First-principles data

## w-aluminum nitride, Co substitutional on Al, charge -1, spin 3/2, about C3v symmetry, nucleus: N with 4 Al at 1.89 to 1.90 Å, 3.09 Å from the atom with the most spin
r2SCAN on HSE06 geometries results
¹⁴N quadrupole coupling constant e²qQ/h: -0.02 MHz
net unpaired spin inside the atomic Voronoi polyhedron: 0.010 electrons

## α-gallium(III) nitride, complex formed by a Mg substitutional on Ga and a Mn substitutional on Ga, charge +1, spin 1, about Cs symmetry, nucleus: N with 1 Mn at 1.76 Å, 2 Ga at 2.02 Å and 1 Mg at 2.14 Å, 1.76 Å from the atom with the most spin
DD-PBE0 on HSE06 geometries results
remark: the sign means little, as η is near 1
¹⁴N quadrupole coupling constant e²qQ/h: 1.40 MHz

## zinc-blende boron nitride, complex formed by a C substitutional on N and an O substitutional on N, charge +1, spin 1/2, about C1 symmetry, nucleus: N with 4 B at 1.56 to 1.59 Å, 2.51 Å from the atom with the most spin
r2SCAN on HSE06 geometries results
¹⁴N quadrupole coupling constant e²qQ/h: 0.30 MHz
net unpaired spin inside the atomic Voronoi polyhedron: 0.050 electrons

## β-Si3N4 (P63/m), Al on Si's site next to Hf on Si's site, charge 0, spin 1/2, about Cs symmetry, nucleus: N with 1 Si at 1.72 Å, 1 Al at 1.86 Å and 1 Hf at 2.02 Å, with the most spin
r2SCAN on HSE06 geometries results
¹⁴N quadrupole coupling constant e²qQ/h: 4.48 MHz
net unpaired spin inside the atomic Voronoi polyhedron: 0.622 electrons

## sinoite (disilicon dinitride oxide), complex formed by a P substitutional on Si and a P substitutional on Si, charge +1, spin 1/2, about C1 symmetry, nucleus: N with 1 P at 1.66 Å and 2 Si at 1.74 to 1.75 Å, 1.66 Å from the atom with the most spin
r2SCAN on HSE06 geometries results
remark: this charge is never the stable one
¹⁴N quadrupole coupling constant e²qQ/h: -2.70 MHz
net unpaired spin inside the atomic Voronoi polyhedron: 0.111 electrons